Compound; Space group; Case; Theory; Remark; Result
the gas-phase dissociation SnClBr2 → SnBr2 + Cl; -; -; PBE0-D3(BJ)//ωB97X-D3(BJ); not checked against measurements; bond dissociation energy at 0 K 2.01 eV
alpha-Si3N4; P31c; Cd on Si's site, on the 6c site with 4 N neighbours at a mean 1.73 Å; DFT-r2SCAN; this charge state isn't settled; "Bader charge of the Cd atom (defect charge +1) 1.16 e; Bader charge of the Cd atom (defect charge -4) 1.08 e"
gaseous Ca(NH2)2; -; -; PBE0-D3(BJ); -; "Ca-N distance (centre to ligand) 2.156 Å; intrinsic atomic orbital charge on the central Ca 1.84 e; Bader charge on the central Ca 1.59 e"
gaseous Co(NMe2)⁻; -; quartet, anion of: (dimethylamido)cobalt; ωB97X-D3(BJ); -; "Hirshfeld charge on the Co atom -0.49 e; Hirshfeld charge on the dimethylamido ligand -0.51 e; Hirshfeld spin population on the Co atom 2.88; Hirshfeld spin population on the dimethylamido ligand 0.12"
polar orthorhombic (Pca21) HfO2 with Y on 6.25% of the cation sites and compensating vacancies on 1.56% of the O sites; -; film orientation (111), +1% biaxial strain, Hf30Y2O63 simulation cell, one quasi-random structure; r2SCAN+rVV10; -; "effective coordination number of Y 6.3; mean bond length of Y 2.263 Å; effective coordination number of Hf 6.6; mean bond length of Hf 2.135 Å; effective coordination number of O 3.4; mean bond length of O 2.139 Å"
bare NiSi (010) substrate (Pnma axes, b < a, c); -; "F atom (in F5Mo; bonded to Mo; one of 2 alike) of reacted MoF6 (split into F4Mo (on Ni and Si) and 2 × F (on Si)), adsorption density 0.89 nm⁻²"; RPBE ΔSCF on r2SCAN+rVV10 geometries; "its lab check passed, but had no case like this; the thin slab distorts; the surface is metastable, as it has a lower form; other products may be lower"; core-level F 1s binding energy (from the Fermi level, calibrated to one measured line) 683.60 eV
reactant complex of the gas-phase protolysis Ir(MeCp)(chd) + HCl → Ir(chd)Cl + MeCpH; -; "singlet; MeCpH: 1-methylcyclopentadiene, chd: 1,3-cyclohexadiene"; PBE0-D3(BJ)//ωB97X-D3(BJ); not checked against measurements; enthalpy at 298 K relative to the separated reactants -28.7 kJ/mol
polycrystalline L12 Al3Sc interconnect line with a 1 nm nonconducting liner; -; trench twice as deep as wide, 295 K, diffuse walls, no grain boundaries; PBEsol + a Boltzmann-Landauer line model; "not checked against measurements; some of the line model's inputs missed their lab checks"; resistance per length (12 nm wide trench) 658 Ω/μm
adatom of H on the Se face on free-standing monolayer WSSe (Janus 2H); -; -; DFT-HSE06; "the same atoms are lower as another defect; such sites, shapes and spins missed their lab check"; "height of the H atom above the sheet's outer atomic plane (charge 0) 1.14 Å; Bader charge of the H atom (charge 0) -0.08 e; net spin moment (charge -1) 0.0 μB; distance from the H atom to its nearest neighbour, Se (charge -1) 1.65 Å; height of the H atom above the sheet's outer atomic plane (charge -1) 1.19 Å; Bader charge of the H atom (charge -1) -0.21 e"
a-SiO2 (4.1 OH/nm²); -; "reaction O-H* + Ru(PhEt)(Et-chd) → O-Ru(PhEt)(Et-chd·H)* (Ru(PhEt)(Et-chd) = (1-ethyl-1,4-cyclohexadiene)(ethylbenzene)ruthenium) at a full inhibitor layer of trimethoxy(propyl)silane (bound by Si(nPr)(OMe)3 + H* → SiC5H13O2* + CH4O; 2.8 per nm²), less one molecule per cell,, 1.45 nm² supercell, gas pressure 10 Pa"; transition-state theory on rev-vdW-DF2//r2SCAN+rVV10; "not checked against measurements; from a constrained structure, not a true saddle; one patch of a glass that a learned potential made; the slab has a lower form; with estimated vibrations"; "Arrhenius activation energy of the reaction from the adsorbed state (250 °C) 2.35 eV; log10 of the rate constant of the reaction from the adsorbed state in s⁻¹ (250 °C) -9.6; log10 of the reverse rate constant in s⁻¹ (250 °C) 2.6; log10 of the forward rate per site in s⁻¹, ignoring the reverse reaction (250 °C) -17.1"
monoclinic hafnium oxide; -; Re_Hf, lowest-energy configuration for each charge state; DD-r2SCAN; "the supercell may bias an open shell's anisotropy; not checked against measurements"; "slope of the formation energy with tensile biaxial strain in the (001) plane (charge +1, Fermi level at the valence band top) 104 meV/%; slope of the formation energy with tensile strain under uniaxial stress along [100] (charge +1, Fermi level at the valence band top) 62 meV/%"
gas-phase reaction YMeCl2 → YCl2 + Me; -; -; a collision-limit estimate on PBE0-D3(BJ); not checked against measurements; "log10 of an upper bound on the high-pressure rate constant in s⁻¹ (200 °C) -13.1; log10 of an upper bound on the high-pressure rate constant in s⁻¹ (300 °C) -7.8; log10 of an upper bound on the high-pressure rate constant in s⁻¹ (400 °C) -4.1"